First-principles data

* S1 Te1 W1, neutral S vacancy defect (v_S) in a sheet, 36-atom cell, from the pure elements: r²SCAN energy of formation 3.21 eV
* In5AlP4Sb2 [Pmm2], neutral Sb-on-In antisite (next to 2 P and 2 Sb), 24-atom cell, from the pure elements: HSE06 (remark: doubtful: it includes the strain energy of another functional's geometry) energy of formation 1.83 eV
* tetragonal Fe2 Ge1 P1 Y1 [I4mm], neutral Ge-on-P antisite defect (Ge_P), 25-atom cell, from the pure elements: LAK (remark: doubtful: it includes the strain energy of another functional's geometry) energy of formation 1.79 eV
* orthorhombic Ge5 Si2 [Imm2], neutral Ge vacancy defect (v_Ge) (site 5 of 6), 28-atom cell, Ge-rich: optB88-vdW (remark: doubtful: it includes the strain energy of another functional's geometry) energy of formation 1.84 eV
* orthorhombic Ga1 Sr4 Zn3 [Pmm2], neutral Zn vacancy defect (v_Zn) (site 1 of 3), 32-atom cell, from the pure elements: BEEF-vdW (remark: doubtful: it includes the strain energy of another functional's geometry) energy of formation 0.69 eV
* cubic Nb1 Ni2 Sn1 [Fm3̄m], neutral Sn-on-Nb antisite defect (Sn_Nb), 32-atom cell, from the pure elements: r²SCAN energy of formation 1.28 eV
* MgPb6S7 [P-1], neutral S vacancy (site 2 of 4), 28-atom cell, from the pure elements: OFR2 (remark: doubtful: it includes the strain energy of another functional's geometry) energy of formation 2.43 eV
* orthorhombic Pt4 Sr3 Zn4 [Immm], neutral Zn-on-Pt antisite defect (Zn_Pt) (3-fold site), 33-atom cell, from the pure elements: PBEsol energy of formation 0.79 eV
* orthorhombic Bi1 O8 Sb1 Y2 [Cmmm], neutral Bi-on-Y antisite defect (Bi_Y), 24-atom cell, from the pure elements: SevenNet-l3i5 (machine-learned potential) energy of formation 6.02 eV
* trigonal ordered Hf₀.₂₅Zr₀.₇₅Sb₀.₅As₀.₅ [P3m1], neutral Zr vacancy defect (v_Zr) (site 3 of 3), 32-atom cell, from the pure elements: BEEF-vdW (remark: doubtful: it includes the strain energy of another functional's geometry) energy of formation 2.49 eV
* NbNiSn [F-43m], neutral Nb interstitial, 24-atom cell, from the pure elements: LDA energy of formation 1.98 eV
* trigonal As1 Ca1 Cu1 [P31m], neutral As vacancy defect (v_As) (next to 6 Ca and 3 Cu), 27-atom cell, from the pure elements: OFR2 (remark: doubtful: it includes the strain energy of another functional's geometry) energy of formation 3.61 eV
* triclinic ordered GaTe₀.₅Se₀.₅ [P1̄], neutral Ga vacancy defect (v_Ga) (site 2 of 4), 32-atom cell, from the pure elements: PET-OMat-S+D3(BJ) (machine-learned potential) energy of formation 1.71 eV
* orthorhombic Rh8 Sb2 Zr1 [Immm], neutral native Zr interstitial (Zrᵢ), 33-atom cell, from the pure elements: PBEsol energy of formation -2.95 eV
* Pb3Zn2S5 [Cm], neutral Pb vacancy (site 3 of 3), 30-atom cell, from the pure elements: PET-OMat-S (machine-learned potential) energy of formation 2.16 eV
* trigonal Cl6 Cs1 In1 V1 [P312], neutral Cl vacancy defect (Va_Cl), 27-atom cell, from the pure elements: GAM (remark: not the ground state; doubtful: it includes the strain energy of another functional's geometry) energy of formation 2.43 eV